| Formula | Space group | System | Theory | Remark | Result |
|---|---|---|---|---|---|
| orthorhombic In6TiSc5 | Immm, no. 71 | - | PBEsol | - | formation energy -0.44 eV/atom |
| cubic AlCuNiTi | F-43m, no. 216 | (110)-oriented surface, 10.4-Å-thick slab | r2SCAN | - | work function 4.33 eV |
| monoclinic potassium dithiomolybdate | C2/c, no. 15 | (001)-oriented surface, 12.3-Å-thick slab | WC | doubtful: it includes the strain energy of another functional's geometry | surface energy 0.16 J/m2 |
| rhombohedral SnIn5 | R32, no. 155 | (10-10)-oriented surface, 9.9-Å-thick slab | r2SCAN | - | work function 4.06 eV |
| triclinic GaIn5Sb6 | P1, no. 1 | - | PBEsol | - | lattice constant a 6.468 Å; lattice constant b 7.906 Å; lattice constant c 9.100 Å |
| trigonal BeMgSe2 | P3m1, no. 156 | - | SevenNet-l3i5 (machine-learned potential) | - | volume 22.1 Å³/atom |
| orthorhombic SnPbZn2Rb4 | Amm2, no. 38 | - | r2SCAN | - | volume 39.9 Å³/atom |
| monoclinic Al2Ti | C2/m, no. 12 | lead replacing titanium, substituted fraction x = 1/18 | PET-OMat-S (machine-learned potential) | - | substitution energy 3.55 eV |
| monoclinic Zn4Rh4Mg3Li | Cm, no. 8 | - | HSE06 | doubtful: it includes the strain energy of another functional's geometry | energy of mixing from MgRhZn and LiRhZn in the Amm2 structure 13.14 meV/atom |
| rhombohedral AgPd3Ca2 | R-3m, no. 166 | yttrium replacing calcium, x_Y = 12.5% | r2SCAN | - | lattice constant a 5.535 Å; lattice constant c 13.18 Å; mean distance from the doped site to its 16 nearest neighbours 3.236 Å; change in volume per atom -0.065 % |
| tetragonal Pt4W | I4/m, no. 87 | - | PET-MAD-S 1.6 (machine-learned potential) | without LO-TO splitting | highest zone-center phonon 174 cm-1 |
| HfZrCSb | P63mc | neutral Hf vacancy, 32-atom cell, from the pure elements | r2SCAN | - | formation energy 3.91 eV |
| orthorhombic gallium monoxide | Immm, no. 71 | silicon replacing gallium, substituted fraction x = 1/18 | HSE06 | - | calculated widest gap near the Fermi level 3.052 eV; calculated gap between filled and empty levels 0.000 eV |
| rhombohedral cesium strontium bromide | R3c, no. 161 | (11-20)-oriented surface, 4.2-Å-thick slab | SCAN+rVV10 | doubtful: it includes the strain energy of another functional's geometry | surface energy 0.29 J/m2 |
| hexagonal CrMoW2N4 | P-6m2, no. 187 | (11-20)-oriented surface, 4.2-Å-thick slab | r2SCAN+rVV10 | - | density of states within about 0.2 eV of the Fermi level 0.362 states/eV per atom |
| rhombohedral Sn4ZnCo2 | R-3m, no. 166 | (10-11)-oriented surface, 7.2-Å-thick slab | optPBE-vdW | doubtful: it includes the strain energy of another functional's geometry | surface energy 0.85 J/m2 |
| rhombohedral Al3NiPt2 | R3m, no. 160 | neutral missing platinum atom (next to 5 Al and 3 Ni), calculated in a cell of 24 atoms | OFR2 | - | density of states within about 0.4 eV of the Fermi level 0.548 states/eV per atom |
| monoclinic GaMgAs | C2, no. 5 | - | HSE06 | - | calculated band gap 0.47 eV |
| BaO6Cl2 | Fdd2 | - | HSE06 | - | calculated widest gap near the Fermi level 7.278 eV; calculated gap between filled and empty levels 7.278 eV |
| Ca2ScPt7P3 | I-4m2 | neutral Pt vacancy (site 3 of 4), 26-atom cell, from the pure elements | BEEF-vdW | doubtful: it includes the strain energy of another functional's geometry | formation energy 1.53 eV |
| Hg3Zn3S2Se4 | P3m1 | - | HSE06 | - | calculated widest gap near the Fermi level 0.649 eV; calculated gap between filled and empty levels 0.649 eV |
| triclinic CsGeTaS5 | P-1, no. 2 | (010)-oriented surface, 13.2-Å-thick slab | SG4 | doubtful: it includes the strain energy of another functional's geometry | surface energy 0.17 J/m2 |
| orthorhombic Al2CuNi2Ti | Amm2, no. 38 | (010)-oriented surface, 8.5-Å-thick slab | HSE06 | doubtful: it includes the strain energy of another functional's geometry | surface energy 1.51 J/m2 |
| orthorhombic Ga2Au2HfLa | Amm2, no. 38 | - | AM05 | - | density of states within about 0.4 eV of the Fermi level 0.624 states/eV per atom |
| cubic GaNiPtRh | F-43m, no. 216 | (110)-oriented surface, 8.4-Å-thick slab | r2SCAN | - | magnetic moment 0.39 μB/atom |
| tetragonal CdNaPS4 | I-4, no. 82 | (100)-oriented surface, 9.6-Å-thick slab | r2SCAN | - | electron affinity 3.17 eV |
| rhombohedral PbLi2GeCl6 | R3, no. 146 | neutral germanium on the lithium site (site 2 of 2), 40-atom cell, μi = μi(pure element) | MACE-MPA-0 (machine-learned potential) | - | formation energy 3.27 eV |
| tetragonal ZnZr4Hf | P4/mmm, no. 123 | (110)-oriented surface, 4.4-Å-thick slab | HSE06 | doubtful: it includes the strain energy of another functional's geometry | surface energy 1.52 J/m2 |
| FePtNi2 | I4/mmm | - | PBEsol+DMFT | - | largest lasting moment of a d shell in the paramagnet 2.552 μB; largest instantaneous moment of a d shell 2.780 μB |
| tetragonal AuCuCs2Cl6 | I4/mmm, no. 139 | (100)-oriented surface, 10.7-Å-thick slab | HSE06 | - | mean distance to the nearest neighbour 2.526 Å; distance between the film's outermost nuclei 10.78 Å; shortest distance between two atoms 2.126 Å |
| orthorhombic Cu2Y2Mg3 | Cmmm, no. 65 | - | r2SCAN+rVV10 | - | density of states within about 0.4 eV of the Fermi level 0.619 states/eV per atom |
| rhombohedral Co2IrRu2 | R3m, no. 160 | - | r2SCAN | - | density of states within about 0.4 eV of the Fermi level 1.073 states/eV per atom; spin polarisation near the Fermi level -18.07 %; largest spin moment on one atom 2.006 μB |